DFT results

At the r2SCAN molecular dynamics level, a knocked-on aluminum atom in AlAs in F4̄3m, No. 216 ([-1 0.15 0.55] recoil in a 144-atom cell at 0 K, 4-fold As coordination, launched 46° from the vector to a bonded neighbour, initial line of flight passing 1.1 Å from the As atom 4.6 Å ahead) shows a farthest excursion of the struck atom (after a recoil of 20.6 eV) of 3.24 Å, a farthest excursion of the struck atom (after a recoil of 24.8 eV) of 3.36 Å, a farthest excursion of the struck atom (after a recoil of 27.1 eV) of 3.97 Å and a farthest excursion of the struck atom (after a recoil of 29.7 eV) of 5.88 Å.
According to PBEsol on r2SCAN geometries, dissolved Cu in TiSi in Pnma (rich limits set by the pure elements or spontaneous vacancies, ignoring other compounds) (remark: not checked against measurements) has an equilibrium activation energy of diffusion as an interstitial, from its most stable site (Ti-rich) of 4.98 eV and an equilibrium activation energy of diffusion as an interstitial, from its most stable site (Si-rich) of 3.44 eV.